Calculated properties

full-Heusler VCo₂Ga by DFT-LDA → net spin moment 0.41 μB per atom; vs experiment: saturation moment per atom = 0.487 μB (L2_1)
TiAl3-type VPd₃ by LDA+SOC → net spin moment 0.01 μB per atom
tetragonal MgFeSn in P4/nmm, moments aligned in the same direction by TM → net spin moment 0.76 μB per atom
Co3CuInBi in P3m1 by DFT (PBEsol) → net spin moment 0.22 μB per atom
monoclinic C₁₄H₂₄N₂NiO₁₅P₄ in C2/c, biaxial ε_∥ = +1%, (001) plane by HSE06 hybrid DFT → net spin moment 0.03 μB per atom
Co2Pt4AuPd in P4mm by MS1 → net spin moment 0.68 μB per atom
FeRuGa in Cm by r2SCAN meta-GGA (remark: not the ground state) → net spin moment 0.94 μB per atom
orthorhombic VW₃O₈ in Immm by mBEEF → net spin moment 0.00 μB per atom
trigonal PtCoNi in P3m1 by vdW-DF-C09 → net spin moment 0.92 μB per atom
triclinic C₁₀H₂CuF₁₂O₄ in P1̄, under 3 GPa by optB86b-vdW → net spin moment 0.03 μB per atom
RbSmO2 in R-3m, -1.5% uniaxial strain along [0001] by DFT (PBEsol) → net spin moment 1.25 μB per atom
orthorhombic HfW₂VO₈ in C222, in the HfTi₂VO₈ lattice by SCAN → net spin moment 0.14 μB per atom
rhombohedral NaRuBiSbO₆ in R3, biaxial ε_∥ = +1.2%, (0001) plane by optPBE-vdW → net spin moment 0.10 μB per atom
Sr2FeNbO6 in C2/m, +2.4% uniaxial strain along [010] by MS-PBEl (remark: not the ground state) → net spin moment 0.10 μB per atom
tetragonal Mn₃FeNi₄ in P4/mmm by TASK → net spin moment 2.22 μB per atom
tetragonal Mn₂Co₂Pd₂GaAl in P4̄m2 by HSE03 → net spin moment 1.42 μB per atom
rhombohedral BaVBr₆ in R3̄ by HSE06 hybrid DFT → net spin moment 0.12 μB per atom
Nb4Mn4Ni4Tl3Ga in P-43m by PBEsol+SOC (remark: not the ground state) → net spin moment 0.39 μB per atom
rhombohedral Sr₈Ir₄Fe₃Co in R3m, in the Sr₈Ir₄CoPt₃ lattice by r2SCAN meta-GGA → net spin moment 0.72 μB per atom
tetragonal Ni₃Pt₄Cu in P4/mmm, under 10 GPa by DFT-LDA → net spin moment 0.28 μB per atom
monoclinic Sr₄CrFeO₆ in C2/m, +1.6% axial strain along [001] at fixed cross-section by r2SCAN meta-GGA → net spin moment 0.00 μB per atom
monoclinic PdFe₂Te₄ in C2/m by rMS-RPBEl → net spin moment 0.37 μB per atom
OsReO₆, ultrathin sheet, biaxial strain ε_∥ = +3.2% by DFT-LDA → net spin moment 0.11 μB per atom
orthorhombic Cu₂CoI₄ in Fmm2, biaxial ε_∥ = +2.25%, (001) plane by r2SCAN meta-GGA → net spin moment 0.00 μB per atom